Formula	Symmetry	System	Functional	Remark	Result
HfZrW2C2N2	C2/m	in the HfZrTi2C2N2 lattice	r2SCAN	-	mean distance to the nearest neighbour 2.130 Å; mean distance from the W site to its 6 nearest neighbours 2.191 Å
RhZn7	Fm-3m	-	LDA	-	calculated band gap 0.0 eV
MgCu5S5Se	P3m1	(0001)-plane biaxial strain: +1.5%	PBEsol	-	density of states within about 0.4 eV of the Fermi level 0.668 states/eV per atom; energy relative to the unstrained cell 3.079 meV/atom; mean in-plane stress, positive in tension 1.823 GPa
CoAg6Cu5	Immm	-	PET-OMat-S (machine-learned potential)	-	bulk modulus 109 GPa
Ta2WMoSe8	P-6m2	+1.6% uniaxial deformation along [11-20]	r2SCAN+D3(BJ)	-	density of states within about 0.4 eV of the Fermi level 0.351 states/eV per atom; energy relative to the unstrained cell 2.608 meV/atom; uniaxial stress, positive in tension 2.472 GPa
WRu3CoSi5	P4mm	-	mBEEF	doubtful: it includes the strain energy of another functional's geometry	formation energy -0.4 eV per atom
Hf3TiS8	-	isolated sheet, in-plane εxx = εyy = +1.5%	PBEsol	-	ionization energy 6.3 eV
LiTiPtGa	F-43m	on the lattice of LiZrPtGa	LDA	-	electron effective mass 0.78 electron masses